First-principles data

With PBEsol, we obtain for Mg2Zn2Se3Te (C2) a lowest q = 0 optical phonon frequency ν_opt (minus sign if imaginary) of 62.98 cm-1.